Simulation summary

- ZrV2O6 (Cm), ++− spin pattern: DFT-PBEsol nearest-neighbor distance averaged over all atoms 1.855 Å
- BaSbAs2 (C2/m), shear strain of +6.75% between the [010] and [100] directions: DFT-r2SCAN nearest-neighbor distance averaged over all atoms 2.705 Å, smallest first-neighbour distance of antimony 2.623 Å, longest center-to-vertex distance in the Sb coordination polyhedron 2.851 Å
- TiNbMo6 (P4/mmm), shear strain of +3% between the [110] and [001] directions: DFT-r2SCAN nearest-neighbor distance averaged over all atoms 2.714 Å, smallest first-neighbour distance of molybdenum 2.711 Å, longest center-to-vertex distance in the Mo coordination polyhedron 2.773 Å
- Cu2GeSe3 (copper germanium selenide) (Cc), shear strain of +3.6% between the [100] and [010] directions: DFT-r2SCAN nearest-neighbor distance averaged over all atoms 2.384 Å, smallest first-neighbour distance of germanium 2.364 Å, longest center-to-vertex distance in the Ge coordination polyhedron 2.509 Å
- Ba2La2O5 (P2_1/c), under biaxial strain of +1.5% in the (001) plane, other dimensions fixed: DFT-r2SCAN nearest-neighbor distance averaged over all atoms 2.429 Å, smallest first-neighbour distance of lanthanum 2.267 Å, longest center-to-vertex distance in the La coordination polyhedron 2.662 Å
- CsAs4N3O6 (P6/mmm), shear strain of +5.4% between the [1-100] and [11-20] directions: DFT-HSE06 nearest-neighbor distance averaged over all atoms 1.769 Å, smallest first-neighbour distance of cesium 3.292 Å, longest center-to-vertex distance in the Cs coordination polyhedron 3.389 Å
- CrB3 (R-3m), at the lattice parameters of VB3: DFT-r2SCAN nearest-neighbor distance averaged over all atoms 1.841 Å, average distance from the Cr site to its 10 nearest neighbors 2.236 Å
- TaWN2 (P-6m2), under biaxial strain of -3.6% in the (0001) plane, other dimensions fixed: DFT-PBEsol nearest-neighbor distance averaged over all atoms 2.147 Å, smallest first-neighbour distance of nitrogen 2.140 Å, longest center-to-vertex distance in the N coordination polyhedron 2.170 Å